First-principles data

Task: estimate the AM05 result for Rh₃Zr in Pm-3m, #221 (using the TiRh₃ cell parameters).
Answer: density of states N(E) averaged over approximately EF ± 0.2 eV 0.812 states/eV per atom and mean carrier speed at the Fermi energy 4.726 10⁵ m/s